Simulation summary

Calculations on gaseous Ru(O2CH) (name: (formato)ruthenium) with ωB97M-V//ωB97X-D3(BJ) yield a 2S+1 (ground state) of 4. Calculations on gaseous Rh(acac)(chd)⁻ (anion of: (acetylacetonato)(1,3-cyclohexadiene)rhodium) with ωB97M-V//ωB97X-D3(BJ) yield a 2S+1 (ground state) of 2.